First-principles data

formula & system & functional & remark & result \\
\hline
amorphous multicomponent oxide with In, Ga and Zn cations in a mole ratio of 1:3:6 & O atom (bonded to 2 In and 1 Zn; 3.19 Å from the defect) at an O vacancy holding one H (charge +1; as H on metal; the missing O was bonded to 1 Ga and 3 Zn; nearest metals Ga at 1.7 Å, Zn at 2.1 Å, Zn at 2.4 Å, Zn at 2.8 Å and Zn at 3.3 Å) & r²SCAN & such values missed their lab check; a learned potential made the glass & ¹⁷O C_Q 5.90 MHz; η (EFG) 0.30 \\
amorphous multicomponent oxide with In, Ga and Zn cations in a mole ratio of 2:1:1 & O atom (bonded to 2 In and 1 Ga; to 2 In, 1 Ga and 1 Zn without the defect; 3.91 Å from the defect) at interstitial H (charge +1; as a hydroxyl; nearest metals Zn at 2.4 Å, In at 2.6 Å, Zn at 2.6 Å, Ga at 2.7 Å and In at 2.8 Å) & r²SCAN & such values missed their lab check; a learned potential made the glass; includes a lasting rearrangement of the glass & ¹⁷O C_Q 4.04 MHz; η (EFG) 0.70 \\
amorphous multicomponent oxide with In, Ga and Zn cations in a mole ratio of 3:1:2 & O atom (bonded to 3 In and 1 Zn; 2.88 Å from the defect) at interstitial H (charge -1; as H on metal; nearest metals In at 1.7 Å, In at 3.1 Å, In at 3.3 Å, Ga at 3.6 Å and Zn at 3.7 Å) & LAK on r²SCAN geometries & such values missed their lab check; a learned potential made the glass; usually not the lowest form at this charge; the sign means little, as η is near 1 & ¹⁷O C_Q -1.88 MHz \\
amorphous multicomponent oxide with In, Ga and Zn cations in a mole ratio of 3:1:1 & O atom (bonded to 3 In; 3.70 Å from the defect) at an O vacancy (charge 0; the missing O was bonded to 3 In; nearest metals In at 1.7 Å, In at 2.0 Å, In at 2.6 Å, Zn at 3.3 Å and In at 3.6 Å) & LAK on r²SCAN geometries & such values missed their lab check; a learned potential made the glass & ¹⁷O C_Q 4.07 MHz \\
a-InGaZnO4 (cooling rate 270 K/ps) & O atom (bonded to 1 In, 1 Ga and 2 Zn; 3.03 Å from the defect) at an O vacancy (charge +2; the missing O was bonded to 1 In and 3 Zn; nearest metals Zn at 1.9 Å, Zn at 2.1 Å, In at 2.6 Å, Zn at 2.9 Å and Ga at 3.3 Å) & r²SCAN & such values missed their lab check; a learned potential made the glass; includes a lasting rearrangement of the glass & ¹⁷O C_Q -2.73 MHz; η (EFG) 0.76 \\
amorphous multicomponent oxide with In, Ga and Zn cations in a mole ratio of 4:2:3 & O atom (bonded to 2 In, 1 Ga and 1 Zn; 3.93 Å from the defect) at interstitial H (charge -1; as a hydroxyl; nearest metals Ga at 2.2 Å, Zn at 2.2 Å, Ga at 2.5 Å, Zn at 2.6 Å and In at 3.1 Å) & HSE06 on r²SCAN geometries & such values missed their lab check; a learned potential made the glass; metals trap two of the electrons, and in HSE06 such forms are almost never as stable as charge +1; includes a lasting rearrangement of the glass & ¹⁷O C_Q -1.87 MHz \\
amorphous InGaO_x (In/Ga = 1/2) & O atom (bonded to 1 In and 2 Ga at 1.85 to 2.23 Å), quenched sample no. 1, free of defects & r²SCAN with semicore states & such values missed their lab check; a learned potential made the glass & ¹⁷O C_Q -3.87 MHz \\
amorphous multicomponent oxide with In, Ga and Zn cations in a mole ratio of 4:1:1 & O atom (bonded to 3 In and 1 Zn at 2.04 to 2.19 Å), quenched sample no. 1, free of defects & LAK on r²SCAN geometries & such values missed their lab check; a learned potential made the glass & ¹⁷O C_Q -2.01 MHz \\
amorphous multicomponent oxide with In, Ga and Zn cations in a mole ratio of 1:1:2 & O atom (bonded to 1 In, 1 Ga and 1 Zn; 3.25 Å from the defect) at an O vacancy (charge +2; the missing O was bonded to 1 In, 1 Ga and 2 Zn; nearest metals Zn at 2.4 Å, In at 2.5 Å, Zn at 2.7 Å, Zn at 2.9 Å and Ga at 3.0 Å) & LAK on r²SCAN geometries & such values missed their lab check; a learned potential made the glass; includes a lasting rearrangement of the glass & ¹⁷O C_Q 4.07 MHz \\
amorphous InZnO_x (In/Zn = 2/1) & O atom (bonded to 3 In and 1 Zn; to 3 In without the defect; 3.42 Å from the defect) at an O vacancy (charge +2; the missing O was bonded to 3 In and 1 Zn; nearest metals Zn at 1.9 Å, In at 2.3 Å, In at 2.6 Å, In at 2.7 Å and In at 3.2 Å) & r²SCAN & such values missed their lab check; a learned potential made the glass & ¹⁷O C_Q 3.89 MHz; η (EFG) 0.19 \\
amorphous In2O3 & O atom (bonded to 3 In; to 4 In without the defect; 3.05 Å from the defect) at interstitial H (charge -1; as a hydroxyl; nearest metals In at 2.6 Å, In at 2.7 Å, In at 2.8 Å, In at 2.9 Å and In at 2.9 Å) & LAK on r²SCAN geometries & such values missed their lab check; a learned potential made the glass; it may ionize in a larger cell; metals trap two of the electrons, and in HSE06 such forms are almost never as stable as charge +1; includes a lasting rearrangement of the glass & ¹⁷O C_Q 3.77 MHz \\
amorphous InGaO_x (In/Ga = 3/1) & O atom (bonded to 3 Ga at 1.87 to 1.93 Å), quenched sample no. 2, free of defects & HSE06 on r²SCAN geometries & such values missed their lab check; a learned potential made the glass & ¹⁷O C_Q 7.50 MHz \\